| Crystal | Symmetry | Case | Functional | Remark | Result |
|---|---|---|---|---|---|
| gas-phase dissociation SbH2(SiMe3) → SbH2 + SiMe3 | - | - | r²SCAN-D4//ωB97X-D3(BJ) | not checked against measurements | bond dissociation energy at 0 K 2.45 eV |
| the reaction Rh(cod)(Cp)* → Rh(cyclo[CH2CH2CHCHCH2CHCHCH])(Cp)* + H* on Rh(111) | - | cod: 1,5-cyclooctadiene | RPBE//rev-vdW-DF2 | this method puts whole depositions too far uphill; a bond is so stretched that an adsorbate may be little more than its pieces | reaction energy (each species adsorbed separately) -0.27 eV |
| Cu(111) (clean surface) | - | surface Cu atom (bonded to 9 Cu, and to 2 O and Ru of the adsorbate; 0.2 Å below the adsorbate-free surface's top heavy atom) beside the adsorbed product of the step RuO4 → RuO3* + O*, coverage 1.14 × 10¹⁴ cm⁻² | r²SCAN ΔSCF on r²SCAN+rVV10 geometries | its lab check passed, but had no case like this; the product may have lower forms | core-level Cu 2p3/2 binding energy (from the Fermi level, calibrated to one measured line) 932.63 eV; core-level Cu 2p3/2 binding-energy shift (relative to the substrate's own line) -0.17 eV; initial-state part of the Cu 2p3/2 shift (relative to the substrate's own line) -0.23 eV; final-state (screening) part of the Cu 2p3/2 shift (relative to the substrate's own line) 0.06 eV |
| supported Mo_3 cluster on θ-TaN(0001) terminated by a complete NH layer at the next N positions | - | - | PBEsol | an idealized termination; the same calculation in r2SCAN+rVV10 missed its lab check; reactions weren't searched for, so a lower one may exist | energy of a form that breaks surface bonds, relative to the lowest intact form -1.34 eV |
| Hf(NH2)Cl* → Hf(NH2)* + Cl* on Hf/N-terminated HfN(100) | - | - | harmonic transition-state theory on rev-vdW-DF2 | this method missed its lab check on barriers; the program warned about an electronic state | log10 of the forward rate constant in s⁻¹ (200 °C) 0.5; log10 of the forward rate constant in s⁻¹ (300 °C) 2.6; log10 of the forward rate constant in s⁻¹ (400 °C) 4.1; log10 of the backward rate constant in s⁻¹ (300 °C, per site at unit coverages) 11.2 |
| the reaction CH3N* → CH3* + N* on Al/Ni-terminated NiAl(110) | - | - | harmonic transition-state theory on rev-vdW-DF2 | this method missed its lab check on barriers | log10 of the forward rate constant in s⁻¹ (200 °C) -6.4; log10 of the forward rate constant in s⁻¹ (300 °C) -2.9; log10 of the forward rate constant in s⁻¹ (400 °C) -0.4; log10 of the backward rate constant in s⁻¹ (300 °C, per site at unit coverages) 1.8 |
| Ga-Zn-O in the amorphous phase (Ga:Zn at. ratio 2:1) | - | Ga atom (with a share of the trapped electrons; neighbours O at 1.81, 1.93 and 1.99 Å; nearest metal Ga at 2.59 Å; 1.4 Å from the defect) at an O vacancy (charge 0; the missing O was bonded to 2 Ga and 2 Zn; nearest metals Ga at 1.4 Å, Ga at 1.6 Å, Zn at 2.1 Å, Zn at 2.6 Å and Ga at 3.4 Å) | HSE06 on r²SCAN geometries | such values missed their lab check; a learned potential made the glass | quadrupole coupling C_Q of ⁷¹Ga -25.1 MHz; field-gradient asymmetry η 0.56 |
| Mo | Im-3m | in shear on (001) along [100], other stresses relaxed | r²SCAN | - | distance between the Mo-Mo neighbours that the load stretches most (at 17.5% shear strain) 2.909 Å; distance between the Mo-Mo neighbours that the load stretches most (at 21% shear strain) 2.948 Å; distance between the Mo-Mo neighbours that the load stretches most (at 24.5% shear strain) 2.988 Å; distance between the Mo-Mo neighbours that the load stretches most (at 26.2% shear strain) 3.008 Å; distance between the Mo-Mo neighbours that the load stretches most (at 28% shear strain) 3.028 Å |
| hcp Ru (10-11)[1-210] symmetrical tilt grain boundary containing S | - | replacing Ru, 1.52 solute atoms per nm² | LAK + Landauer transport | the same calculation in r2SCAN missed its lab check on pure metals' clean boundaries; may not be converged | specific resistance added to the clean boundary's 0.195 fΩ m²; specific resistance 0.483 fΩ m²; mean electron reflection probability 44.0 %; Landauer conductance per area 0.9119 ×10¹⁵ S/m² |
| gas-phase ion-pair formation e⁻ + MoCl(OMe) → Mo(OMe)⁺ + Cl⁻ + e⁻ | - | - | r²SCAN-D4//ωB97X-D3(BJ) | not checked against measurements | thermochemical threshold energy at 0 K 7.92 eV |
| zinc blende Ge0.5Si0.5 | - | La_{Ge} center | DD-RSH-CAM | not converged with the cell's size; a charge may not be stable; this method missed its lab check on levels | emission width at 300 K (electron capture at charge 0) 0.24 eV |
| SiClF3 adsorbed on the Si/Ti-terminated Ti5Si3(0001) surface | - | - | detailed balance with unit sticking on rev-vdW-DF2 | this method missed its lab check on binding energies; the program warned about an electronic state; some starts fell apart, so it may be short-lived | log10 of the desorption rate constant in s⁻¹ (200 °C) -2.0; log10 of the desorption rate constant in s⁻¹ (300 °C) 1.3; log10 of the desorption rate constant in s⁻¹ (400 °C) 3.5 |